Computed values

* ordered GeSe0.25Te0.25S0.5 (Pm, #6): PBEsol energy of mixing from Ge4SeTe3 and Ge4SeS3 in the Pm structure 28.74 meV/atom